Calculated properties

DFT (LDA) predicts that Co2Fe2Ni3Pt (I4mm, No. 107) has a total magnetic moment per atom of 1.36 μB per atom.
optB88-vdW gives Au3Ti2 (Cmcm, No. 63) a total magnetic moment per atom of 0.32 μB per atom.
DFT-r2SCAN gives Al2GeMn (Cmcm, No. 63) (under biaxial strain of -3% in the (010) plane) a total magnetic moment per atom of 0.23 μB per atom.
DFT-HSE06 predicts that Nb2PtV (P4_2/mmc, No. 131) (moments aligned ferromagnetically) has a total magnetic moment per atom of 0.25 μB per atom.
DFT-PBEsol gives Fe2NiSn3 (Cmmm, No. 65) a total magnetic moment per atom of 0.46 μB per atom.
DFT-PBEsol predicts that Au3Fe2Ir2Pt (Pmmm, No. 47) (under biaxial strain of +0.8% in the (010) plane) has a total magnetic moment per atom of 1.04 μB per atom.
DFT-r2SCAN gives V2CrB6 (P6/mmm) a total magnetic moment per atom of 0.15 μB per atom.
PBEsol+SOC gives SrMnSO6 (P312) a total magnetic moment per atom of 0.33 μB per atom.
DFT-r2SCAN gives Fe6BSi2 (P-62m) a total magnetic moment per atom of 1.49 μB per atom.
SOGGA11 gives O2V (Pa-3, No. 205) a total magnetic moment per atom of 0.33 μB per atom.
DFT-HSE06 gives Cd3Ni2Zr (P6/mmm, No. 191) (at the lattice parameters of ZrNi2Zn3) a total magnetic moment per atom of 0.00 μB per atom.
DFT-r2SCAN gives Ce2IrRh5B2 (I4/mmm) a total magnetic moment per atom of 0.02 μB per atom.